Computed values

Compound, Case, Method, Remark, Result
"Mo(110), with half a layer of O in threefold hollows (2×1)", "O atom (in ClMoO2; bonded to Mo, and to 2 Mo of the surface) of the adsorbed product of the step MoO2Cl2 → MoO2Cl* + Cl*, coverage 0.89 per nm²", RPBE ΔSCF on r2SCAN+rVV10 geometries, "its lab check passed, but had no case like this; the product may have lower forms", "core-level O 1s binding energy (from the Fermi level, calibrated to one measured line) 530.48 eV"
clean (101)-oriented anatase-type TiO2 surface, "O atom (in C9H21O3Ti; bonded to C and Ti) of the adsorbed product of the step Ti(OiPr)4 → Ti(OiPr)3* + OiPr*, adsorption density 0.86 nm⁻²", HSE06 ΔSCF on r2SCAN+rVV10 geometries, "its lab check passed, but had no case like this; the product may have lower forms", "core-level O 1s binding energy (from the vacuum level of the adsorbate-free surface, calibrated to one measured line) 537.25 eV; core-level O 1s binding-energy shift (relative to the substrate's own line) 1.61 eV"
hydroxylated (0001) surface of hexagonal La2O3 with 10.0 OH groups per nm², "surface O atom (bonded to 2 H and 2 La; donating 2 H bonds to O; 0.3 Å above the adsorbate-free surface's top heavy atom) beside intact adsorbed hexafluoroacetylacetone (enol), adsorption density 0.83 nm⁻²", HSE06 ΔSCF on r2SCAN+rVV10 geometries, "its lab check passed, but had no case like this; one of several forms of this termination; the surface is metastable, as it has a lower form; a bond of the surface opens; a little less sure, as it converged slowly", "core-level O 1s binding energy (from the vacuum level of the adsorbate-free surface, calibrated to one measured line) 536.58 eV"
monoclinic ZrO2(010) sandwiched between TiN(001) electrodes with an excess of 5.5 O atoms/nm², added O atom (bonded to 5 Ti at 2.07 to 2.31 Å; in the electrode's outer plane) at O on N's site (in the electrode's outer plane) in a stack, LAK ΔSCF on r2SCAN geometries, atoms' shifts narrowly missed their lab check; one small model of the interface; the oxide's binding energies are probably too high, "core-level O 1s binding energy (from the Fermi level, calibrated to one measured line) 530.55 eV"
α-cristobalite SiO2(101) with 4.9 single silanols per nm², "surface O atom (bonded to Si, and to Hf of the adsorbate; 0.4 Å below the adsorbate-free surface's top heavy atom) beside the adsorbed product of the step O-Hf(NEtMe)3* + O → O-HfO(NEtMe)2* + NEtMe (earlier: Hf(NEtMe)4 binds at O-H and loses NEtMe as HNEtMe), coverage 0.61 per nm²", HSE06 ΔSCF on r2SCAN+rVV10 geometries, "its lab check passed, but had no case like this; the product may have lower forms", "core-level O 1s binding energy (from the vacuum level of the adsorbate-free surface, calibrated to one measured line) 536.58 eV; core-level O 1s binding-energy shift (relative to the substrate's own line) -1.37 eV"
hydroxylated wurtzite ZnO(0001) (5.6 bridging OH/nm²), "O atom (bonded to C; 3.7 Å above the adsorbate-free surface's top heavy atom; one of 3 alike) of intact adsorbed Mo(CO)6, adsorption density 0.92 nm⁻²", PBEsol ΔSCF on r2SCAN+rVV10 geometries, "its lab check passed, but had no case like this; the slab has an unscreened polarization field; the slab's own field lowers the top's lines by roughly 0.2 eV against the substrate's; a bond of the surface opens", "core-level O 1s binding energy (from the vacuum level of the adsorbate-free surface, calibrated to one measured line) 536.28 eV; core-level O 1s binding-energy shift (relative to the substrate's own line) 2.75 eV"
clean Cu(111) surface, "O atom (in C10H14CuO4; bonded to C and Cu; one of 2 alike) of the adsorbed product of the step Cu(acac)2 → Cu(acac)* + acac*, adsorption density 1.14 nm⁻²", RPBE ΔSCF on r2SCAN+rVV10 geometries, "its lab check passed, but had no case like this; the product may have lower forms", "core-level O 1s binding energy (from the Fermi level, calibrated to one measured line) 530.88 eV"
clean W(110) surface, "O atom (in ClOW; bonded to W, and to W of the surface) of reacted WOCl4 (split into ClOW (on W) and 3 × Cl (on W)), adsorption density 0.88 nm⁻²", RPBE ΔSCF on r2SCAN+rVV10 geometries, "its lab check passed, but had no case like this; other products may be lower", "core-level O 1s binding energy (from the Fermi level, calibrated to one measured line) 530.10 eV"